PBEsol gives the point defect Al_{Ru}× in trigonal RuNi2Al3 intermetallic in P-3m1 (36-atom simulation cell, with respect to the elemental phases) (remark: doubtful) a formation energy of 1.3 eV.
optB88-vdW predicts that the point defect V_{Sn}× (next to 2 Ge and 2 Sn) in monoclinic Ge7Si2Sn3 in C2 (36-atom simulation cell, with respect to the elemental phases) (remark: doubtful: it includes the strain energy of another functional's geometry) has a formation energy of 0.5 eV.
TM predicts that the point defect V_{S}× (site 3 of 3) in orthorhombic ordered MoS1.5Te0.5 in Pmc2_1 (24-atom simulation cell, with respect to the elemental phases) (remark: doubtful: it includes the strain energy of another functional's geometry) has a formation energy of 3.4 eV.
r²SCAN gives the point defect V_{As}× (site 2 of 2) in tetragonal As5Ca8S in I-4 (28-atom simulation cell, with respect to the elemental phases) a formation energy of 1.8 eV.
revTPSS predicts that the point defect V_{Si}× (site 1 of 2) in trigonal C6Nb3Si2W in P3m1 (36-atom simulation cell, with respect to the elemental phases) (remark: doubtful: it includes the strain energy of another functional's geometry) has a formation energy of 4.0 eV.
r²SCAN predicts that the point defect H_{i}× in tetragonal TiCo2Pt intermetallic in P4_2/mmc (32-atom simulation cell, with respect to the elemental phases) (remark: doubtful) has a formation energy of 0.2 eV.
HSE06 predicts that the point defect V_{As}× (next to 4 As, 4 Nb and 1 Ti) in tetragonal As2NbSi2Ti in P4mm (24-atom simulation cell, with respect to the elemental phases) (remark: doubtful: it includes the strain energy of another functional's geometry) has a formation energy of 3.3 eV.
r²SCAN gives the point defect Al_{Ga}× (site 2 of 3) in triclinic indium gallium aluminum arsenide In3Ga3AlAs7 in P1 (28-atom simulation cell, with respect to the elemental phases) a formation energy of -0.4 eV.
r2SCAN+D3(BJ) predicts that the point defect Cu_{i}× in orthorhombic MoS3SeV in Pmm2 (24-atom simulation cell, with respect to the elemental phases) has a formation energy of -0.5 eV.
PBEsol gives the point defect O_{i}× in tetragonal zinc gallium tin nitride ZnGa2SnN4 in I-4 (40-atom simulation cell, with respect to the elemental phases) a formation energy of 1.3 eV.
PET-OMat-S (machine-learned potential) gives the point defect Xe_{i}× in hexagonal ditungsten nitride (W2N) in P6_3/mmc (tungsten-rich, 24 atoms/cell) a formation energy of 18.5 eV.
HSE06 predicts that a neutral In vacancy in Pd2InO4 in I41/a (28-atom cell, from the pure elements) (remark: doubtful: it includes the strain energy of another functional's geometry) has a formation energy of 9.6 eV.
PET-OMAD-S (machine-learned potential) gives the point defect V_{Pb}× (next to 3 S and 2 Te) in monoclinic Pb6S4SeTe in Cm (36-atom simulation cell, with respect to the elemental phases) (remark: doubtful: it includes the strain energy of another functional's geometry) a formation energy of 2.0 eV.
rev-vdW-DF2 gives a neutral Ru interstitial in BaRu2Ge2 in Fddd (30-atom cell, from the pure elements) (remark: doubtful: it includes the strain energy of another functional's geometry) a formation energy of 2.8 eV.
r²SCAN gives the point defect V_{Pd}× (next to 12 Pd) in orthorhombic palladium silicide Pd5Si in Cmcm (silicon-rich, 36 atoms/cell) a formation energy of 0.7 eV.
PBEsol gives the point defect V_{Se}× (site 2 of 2) in orthorhombic ordered ZnS0.5Se0.5 in Pmc2_1 (32-atom simulation cell, with respect to the elemental phases) a formation energy of 3.2 eV.
r2SCAN+rVV10 gives the point defect V_{In}× (site 2 of 2) in trigonal ordered In0.25Ga0.25Al0.5N in P3m1 (48-atom simulation cell, with respect to the elemental phases) a formation energy of 5.7 eV.
N12 gives the point defect V_{F}× in trigonal rubidium lithium tin fluoride RbLiSnF6 in P312 (27-atom simulation cell, with respect to the elemental phases) (remark: doubtful: it includes the strain energy of another functional's geometry) a formation energy of 4.8 eV.
MACE-MPA-0 (machine-learned potential) predicts that the point defect Rh_{Zn}× in hexagonal LaRh2Zn3 intermetallic in P6/mmm (36-atom simulation cell, with respect to the elemental phases) has a formation energy of 0.3 eV.
HSE06 gives the point defect Se_{Te}× in rhombohedral NbRb3SeTe3 in R3m (32-atom simulation cell, with respect to the elemental phases) (remark: doubtful: it includes the strain energy of another functional's geometry) a formation energy of -0.6 eV.
HSE06 gives a neutral Mg-on-Cd antisite in CsMg3CdAs3 in Pmm2 (32-atom cell, from the pure elements) (remark: doubtful: it includes the strain energy of another functional's geometry) a formation energy of -0.8 eV.
r²SCAN gives the point defect V_{Al}× in cubic ruthenium rhodium aluminum silicide RuRhAlSi in F-43m (32-atom simulation cell, with respect to the elemental phases) (remark: doubtful) a formation energy of 0.6 eV.
HSE06 predicts that the point defect V_{Ni}× in tetragonal Ru3CoNi2Al6 intermetallic in I4/mmm (24-atom simulation cell, with respect to the elemental phases) (remark: doubtful: it includes the strain energy of another functional's geometry) has a formation energy of 2.1 eV.
PBEsol predicts that the point defect O_{i}× in monoclinic GeO5SnSr in C2/c (32-atom simulation cell, with respect to the elemental phases) has a formation energy of 1.7 eV.